r2SCAN on HSE06 geometries predicts that the N_O–Si_Al pair in alpha-aluminium oxide (charge -1, spin 1/2, about C1 symmetry, nucleus: O with 3 Al at 1.79 to 1.91 Å, 2.37 Å from the atom with the most spin) (remark: this charge is never the stable one; in a test radical the isotropic part was over 25% off the all-electron value) has an isotropic ¹⁷O hyperfine coupling a of -86.5 MHz and an axial ¹⁷O hyperfine coupling b (A∥ = a + 2b) of -9.58 MHz.
r2SCAN on HSE06 geometries gives Os_Hf in baddeleyite-type hafnium dioxide (charge +2, spin 1, about C1 symmetry, nucleus: O with 1 Os at 2.02 Å and 3 Hf at 2.23 to 2.35 Å, 2.02 Å from the atom with the most spin) (remark: in a test radical the isotropic part was over 25% off the all-electron value) an isotropic ¹⁷O hyperfine coupling a of -7.63 MHz and an axial ¹⁷O hyperfine coupling b (A∥ = a + 2b) of -4.57 MHz.
PBEsol on HSE06 geometries gives the Al_Zr–W_Hf pair in ordered Hf0.5Zr0.5O2 (space group Pc, no. 7) (polar orthorhombic phase, Hf and Zr in alternate (001) planes, charge -2, spin 3/2, about C1 symmetry, nucleus: O with 1 Al at 1.87 Å, 1 W at 2.09 Å and 1 Zr at 2.15 Å, 2.09 Å from the atom with the most spin) an isotropic ¹⁷O hyperfine coupling a of -3.79 MHz, an axial ¹⁷O hyperfine coupling b (A∥ = a + 2b) of 2.94 MHz, a quadrupole coupling eQVzz/h of ¹⁷O of 3.07 MHz and a net spin on the atom (in its Voronoi cell) of 0.133 electrons.
PBEsol on HSE06 geometries gives C on O's site next to Nb on Zr's site in monoclinic ZrO2 (space group P21/c) (charge 0, spin 1/2, on the O site with 4 Zr at a mean 2.21 Å, about C1 symmetry, nucleus: O with 3 Zr at 2.15 to 2.27 Å and 1 Nb at 2.23 Å, 2.54 Å from the atom with the most spin) (remark: this charge is never the stable one) an isotropic ¹⁷O hyperfine coupling a of -19.0 MHz, an axial ¹⁷O hyperfine coupling b (A∥ = a + 2b) of -10.9 MHz, a quadrupole coupling eQVzz/h of ¹⁷O of -1.80 MHz and a net spin on the atom (in its Voronoi cell) of 0.070 electrons.
DFT-HSE06 gives the Al_Ga–Mg_Ga pair in beta-gallia (space group C2/m, no. 12) (charge +1, spin 1, on the Ga site with 6 O at a mean 2.00 Å and the Ga site with 6 O at a mean 2.00 Å, about C1 symmetry, nucleus: O with 2 Ga at 1.86 to 1.87 Å and 1 Al at 1.88 Å, 5.12 Å from the atom with the most spin) an isotropic ¹⁷O hyperfine coupling a of -5.20 MHz, an axial ¹⁷O hyperfine coupling b (A∥ = a + 2b) of -4.96 MHz, a quadrupole coupling eQVzz/h of ¹⁷O of 5.87 MHz, a field-gradient asymmetry η of 0.14, a net spin on the atom (in its Voronoi cell) of 0.055 electrons and a net s spin on the atom (in its PAW sphere) of 0.002 electrons.
PBEsol on HSE06 geometries predicts that Al on Ti's site next to interstitial H in rutile TiO2 (space group P42/mnm) (charge -1, spin 1/2, about C1 symmetry, nucleus: O with 3 Ti at 1.88 to 2.03 Å, 2.03 Å from the atom with the most spin) has an isotropic ¹⁷O hyperfine coupling a of 3.62 MHz, an axial ¹⁷O hyperfine coupling b (A∥ = a + 2b) of -1.72 MHz, a quadrupole coupling eQVzz/h of ¹⁷O of 0.99 MHz and a net spin on the atom (in its Voronoi cell) of 0.011 electrons.